| crystal | space group | system | method | remark | result |
|---|---|---|---|---|---|
| orthorhombic LaTaO4 | - | point defect Ti_Ta | HSE06 hybrid DFT | The perfect crystal gains by a distortion that a defect or a carrier set off in another calculation, so it is probably unstable at 0 K, and these numbers are for the undistorted form | (+1/+3) transition level above the valence band 1.03 eV; (+1/+3) transition level below the conduction band 3.93 eV; (−1/+1) transition level above the valence band 1.36 eV; (−1/+1) transition level below the conduction band 3.60 eV; (−2/−1) double acceptor level above the valence band 4.41 eV; (−2/−1) double acceptor level below the conduction band 0.55 eV |
| alpha-Sr3(PO4)2 | - | point defect C_O, site 6c at 0 0 0.33 | HSE06 hybrid DFT | further charges may be stable | (+1/+4) transition level above the valence band 2.15 eV; (+1/+4) transition level below the conduction band 5.29 eV; (0/+1) donor level above the valence band 3.25 eV; (0/+1) donor level below the conduction band 4.19 eV; (−1/0) acceptor level above the valence band 4.17 eV; (−1/0) acceptor level below the conduction band 3.27 eV |
| Bi1 In3 Te6 | P2_1/m, monoclinic | point defect Fe_In, site 2e at 0.21 0.25 0.94, in the growth that favours it most | r2SCAN+rVV10 with HSE06 band edges | - | defect formation energy at mid-gap 0.36 eV |
| HfZrO4 | Pc | vacancy of O next to a vacancy of Zr, an ordered alloy | HSE06 hybrid DFT | the host may rearrange around v_O–v_Zr(+2); a lower state of v_O–v_Zr(+2) may be missing; shallow levels aren't counted | most positive stable charge state 2 e |
| Mg2FeTeO6 | P1 | (001) surface, ending in Fe over 3 O, from the bulk band edges | HSE06 hybrid DFT | - | IP 5.43 eV |
| 3C-SiC | - | Br_i diffusion, q=+1 | HSE06 hybrid DFT | r2SCAN's barrier changed by -0.31 eV from the smaller supercell to the larger, so it may not be converged in the cell's size; In r2SCAN a form with the displaced host atom further from the guest, or the host further rearranged, lies up to 0.4 eV below the lowest compact form; this method missed its lab check | migration energy E_m for 3D transport 1.49 eV |
| AlP0.509Sb0.491 | F-43m, cubic | random substitutional alloy | r2SCAN+rVV10 | - | mixing energy 55.2 meV/atom; interaction parameter Ω 0.442 eV per shared site; density 3.50 g/cm3; volume in excess of the Vegard's law prediction -0.6 % |
| monoclinic ZrO2 | - | Cr_i diffusion, q=+3, unpaired electrons: 3 | RPA+ on r2SCAN's orbitals | this method missed its lab check | diffusion barrier along [1 0 1] 2.38 eV |
| Br6 Li2 Se1 | P-31m, trigonal | - | HSE06 hybrid DFT | - | calculated single-layer band gap 3.37 eV |
| AgGaSiSe4 | I-4 | V on Ga's site | r2SCAN+rVV10 with HSE06 band edges | - | (0/+1) donor level above the valence band 0.49 eV; (0/+1) donor level below the conduction band 2.15 eV; (−1/0) acceptor level above the valence band 1.77 eV; (−1/0) acceptor level below the conduction band 0.87 eV |
| O6 Sc1 Y3 | R-3, rhombohedral | point defect N_O, site 18f at 0.03 0.21 0.4 | HSE06 hybrid DFT | - | zero-phonon transition energy for electron capture by the q = 0 defect 3.82 eV; lattice reorganization energy λ (e⁻ capture, initial q = 0) 1.09 eV; average phonon energy ⟨ħω⟩ for electron trapping at a defect of charge 0 54 meV; lower bound on the electron–phonon coupling strength (Huang–Rhys S) for electron capture at defect charge 0 20.1; classical barrier for electron capture by multiphonon emission at a center of charge 0 1.71 eV; photoluminescence peak energy for radiative recombination of a conduction-band electron with the defect in charge state 0 2.73 eV |
| B2 Rh5 Sc2 Zn1 | P4/mbm, tetragonal | single copper impurity atom | r2SCAN meta-GGA | it replaces Sc; with a chemical potential of -2.9 eV for the replaced atom | heat of solution with respect to the pure elemental solute -0.38 eV |
| Br6 Cu2 Os1 | R-3, rhombohedral | - | r2SCAN+rVV10 | - | calculated band-gap energy 0.00 eV |
| delta-GaSe | - | point defect Vac_Se, site 2b at 1/3 2/3 0.61, in the growth that favours it most | r2SCAN+rVV10 with HSE06 band edges | - | defect formation energy at mid-gap 1.69 eV |
| As1 Ga1 | - | Te_As–Vac_As center | HSE06 hybrid DFT | the host may rearrange around Te_As–v_As(0); Te_As–v_As can rearrange into a lower defect; shallow levels aren't counted | lowest stable charge state 0 e |
| Zn(NH3)CO3 | Pna2_1, orthorhombic | self-trapped hole (STH) | r2SCAN+rVV10 | - | energy gain upon self-trapping 0.72 eV; E_t − E_v 1.88 eV; distortion energy E_dist 1.16 eV; migration barrier 0.32 eV |